Computed values

LiAgGa2Se4 (I-42m); r2SCAN+D3(BJ) (remark: doubtful); mean electronic relative permittivity: 6.390; long-wavelength refractive index (mean over directions): 2.528
Fr2AsOCl4F (I4mm); PBEsol; mean electronic relative permittivity: 2.917; long-wavelength refractive index (mean over directions): 1.708; birefringence (extraordinary less ordinary index): -0.084